DFT results

HSE06 predicts that NiMnIn2O6 (P21/c) has a free path beyond which half of the heat is carried at 300 K by the Boltzmann equation in HSE06 of 23.9 nm and a share of the heat-carrying phonons' scattering that is by four-phonon collisions at 300 K by the Boltzmann equation in HSE06 of 16.0 %. r2SCAN predicts that the (101) surface of PdCd6 (Cmcm) has a surface energy of 0.78 J/m². r2SCAN gives spinel MgV₂O₄ (Fd-3m, no. 227) an energy of formation of -2.77 eV per atom. TASK predicts that LLGG (La₃Lu₂Ga₃O₁₂) (Ia-3d, no. 230) has a calculated excess of the least direct gap over the band gap in TASK of 0.00 eV. r2SCAN gives Sc₂OSe₂ (P2₁/c, no. 14) a net moment of 0.00 μB per atom. r2SCAN+rVV10 gives the Ta-Nb-Ru compound Ta₄Nb₄Ru (R3, no. 146) a bulk modulus of 207 GPa. r2SCAN+rVV10 gives the Li-Sn compound LiSn (Fd-3m, no. 227) a plasma frequency along a of 4.90 eV, a plasma frequency along b of 4.90 eV, a plasma frequency along c of 4.90 eV and a highest plasma frequency of any direction of 4.90 eV. r2SCAN predicts that Co2CuGe2 (Pmma) has a bulk modulus of 175 GPa. r2SCAN predicts that the Mn-Co-Ga compound Mn₃Co₃Ga₂ (P-4m2, no. 115) has a volume of 12.1 Å³ per atom. r2SCAN+U predicts that fingerite (Cu₁₁V₆O₂₆) has a bulk modulus of 82 GPa. r2SCAN+rVV10 gives SiSeS (C2/m, no. 12) a density of 2.93 g/cm³, an energy above competing phases of 15 meV/atom and a cohesive energy of 4.15 eV/atom. As measured, SiSeS (phase not stated) has a density of 2.63 g/cm³ (orthorhombic, shock-synthesised). r2SCAN predicts that PrNi (Cmcm) has a ratio of the second-greatest to the greatest of the three principal plasma energies of 0.89, a share of sunlight that a flat surface absorbs of 40 %, a transmittance of daylight through a film 10 nm thick of 18.3 %, a plasmonic quality −ε1/ε2 at 555 nm of 0.12, a reflectance at 555 nm of 59 % and a contrast of the reflectance between polarisations at 555 nm of 2 points. r2SCAN+rVV10 gives the Ba-Sn-Bi compound Ba₃Sn₄Bi (I4/mcm, no. 140) a shear modulus of 19 GPa and a Young's modulus of 47 GPa. r2SCAN+rVV10 gives SrCu₂GeS₄ (I-42m, no. 121) an energy of formation of -0.91 eV per atom. r2SCAN+D4 predicts that NeP₂ (P-3m1, no. 164) has an energy of formation of 0.04 eV per atom. r2SCAN gives gallium aluminum phosphide (GaAl₂P₃) (Cc, no. 9) a lattice thermal conductivity along a at 300 K by the Boltzmann equation in r2SCAN of 38.39 W/(m K), a lattice thermal conductivity along b at 300 K by the Boltzmann equation in r2SCAN of 35.36 W/(m K), a lattice thermal conductivity along c at 300 K by the Boltzmann equation in r2SCAN of 39.93 W/(m K), a free path beyond which half of the heat is carried at 300 K by the Boltzmann equation in r2SCAN of 364.0 nm, a mean lattice thermal conductivity with one isotope of each element at 300 K by the Boltzmann equation in r2SCAN of 38.65 W/(m K) and a share of the heat-carrying phonons' scattering that is by four-phonon collisions at 300 K by the Boltzmann equation in r2SCAN of 4.9 %. r2SCAN+rVV10 gives Ni6SbTe2 (I-4m2) a density of 8.53 g/cm³, an energy above competing phases of 96 meV/atom, a cohesive energy of 4.22 eV/atom and a states at Fermi level of 0.56 per eV per atom. perturbation theory (r2SCAN) predicts that indium aluminum phosphide (InAl₂P₃) (Cc, no. 9) has an electronic permittivity, as AMSET was given it of 8.0. LDA gives hafnium copper germanide (Hf₂CuGe₄) (Cmcm, no. 63) a shear modulus of 86 GPa and a Young's modulus of 214 GPa. Boltzmann equation in r2SCAN+U, with Mg's mass set to 40.1 predicts that MgMo2O4 (Fd-3m) (temperature: 300, mass of: Mg, mass: 40.1) (remark: without scattering by spins) has a mean lattice thermal conductivity at 300 K by the Boltzmann equation in r2SCAN+U, with one element's mass changed of 31.47 W/(m K), a lattice thermal conductivity in its best direction at 300 K by the Boltzmann equation in r2SCAN+U, with one element's mass changed of 31.47 W/(m K), a lattice thermal conductivity in its worst direction at 300 K by the Boltzmann equation in r2SCAN+U, with one element's mass changed of 31.47 W/(m K), a ratio of the best direction's lattice thermal conductivity to the worst's at 300 K by the Boltzmann equation in r2SCAN+U, with one element's mass changed of 1.00, a mean lattice thermal conductivity with one isotope of each element at 300 K by the Boltzmann equation in r2SCAN+U, with one element's mass changed of 33.56 W/(m K) and a lattice thermal conductivity along a at 300 K by the Boltzmann equation in r2SCAN+U, with one element's mass changed of 31.47 W/(m K). r2SCAN predicts that the Hf-Rh compound Hf₃Rh (Cmcm, no. 63) has a net moment of 0.00 μB per atom. r2SCAN predicts that RbSeO2F (Pnma) has an energy of formation of -1.65 eV per atom. r2SCAN predicts that HoAl3(BO3)4 (R32) has a lattice thermal conductivity along a at 300 K by the Boltzmann equation in r2SCAN of 9.72 W/(m K), a lattice thermal conductivity along b at 300 K by the Boltzmann equation in r2SCAN of 9.72 W/(m K), a lattice thermal conductivity along c at 300 K by the Boltzmann equation in r2SCAN of 10.19 W/(m K), a free path beyond which half of the heat is carried at 300 K by the Boltzmann equation in r2SCAN of 20.7 nm, a mean lattice thermal conductivity with one isotope of each element at 300 K by the Boltzmann equation in r2SCAN of 9.93 W/(m K) and a share of the heat-carrying phonons' scattering that is by four-phonon collisions at 300 K by the Boltzmann equation in r2SCAN of 6.0 %. AMSET without the carriers' screening of phonons (r2SCAN's bands fitted to HSE06's, with spin-orbit coupling) gives Sn7GeO16 (Immm) a Seebeck coefficient with 10¹⁹ holes per cm³ at 900 K by AMSET of 456 μV/K, a rate at which polar phonons scatter holes in the pure crystal at 900 K of 766.7 per ps and a share of polar phonons in the pure crystal's scattering of holes at 900 K of 99 %. r2SCAN+rVV10 gives silicon(II) sulfide (SiS) (Cmc2₁, no. 36) a lattice thermal conductivity along a at 300 K by the Boltzmann equation in r2SCAN of 21.00 W/(m K), a lattice thermal conductivity along b at 300 K by the Boltzmann equation in r2SCAN of 1.32 W/(m K), a lattice thermal conductivity along c at 300 K by the Boltzmann equation in r2SCAN of 17.12 W/(m K), a free path beyond which half of the heat is carried at 300 K by the Boltzmann equation in r2SCAN of 23.1 nm, a mean lattice thermal conductivity with one isotope of each element at 300 K by the Boltzmann equation in r2SCAN of 13.31 W/(m K) and a share of the heat-carrying phonons' scattering that is by four-phonon collisions at 300 K by the Boltzmann equation in r2SCAN of 22.6 %. r2SCAN predicts that zirconium aluminum carbide (Zr₃Al₄C₆) (R-3m, no. 166) has a bulk modulus of 199 GPa. HSE06+D3 gives silver gallium tin selenide (AgGaSnSe₄) (I-4, no. 82) a calculated least direct gap of 1.88 eV, a density of 5.65 g/cm³ and an energy above competing phases of 18 meV/atom. As measured, AgGaSnSe4 (tetragonal) has a density of 5.419 g/cm³ (calculated from X-ray cell). r2SCAN predicts that bismuth(III) azide (Bi(N₃)₃) (P-1, no. 2) has a volume of 14.2 Å³ per atom. r2SCAN+U gives Na₅Fe₃As₂O₁₀ (P1, no. 1) a largest atomic moment of 3.43 μB, a magnetisation of 0.00 T and a lead of parallel spins over the best other order of -18 meV per magnetic atom. r2SCAN, with independent particles gives ZnInGeAs₃ (Cm, no. 8) a film's extinction coefficient k at 365 nm of 1.76 and a film's refractive index n at 365 nm of 3.86. r2SCAN predicts that CuCoBr4 (P2/m) has a largest atomic moment of 2.59 μB, a magnetisation of 0.00 T and a lead of parallel spins over the best other order of -5 meV per magnetic atom. Boltzmann equation in r2SCAN+rVV10 predicts that CdSbP (C2) has a share of the lattice thermal conductivity that is tunnelling between modes at 300 K by the Boltzmann equation in r2SCAN of 2.00 %, a ratio of the best direction's lattice thermal conductivity to the worst's at 300 K by the Boltzmann equation in r2SCAN of 1.53, a lattice thermal conductivity in its worst direction at 300 K by the Boltzmann equation in r2SCAN of 2.16 W/(m K), a mean width of the phonons, as a share of their frequency, at 300 K by the Boltzmann equation in r2SCAN of 2.10 % and a mean lattice thermal conductivity in r2SCAN with dispersion forces at 300 K of 2.57 W/(m K).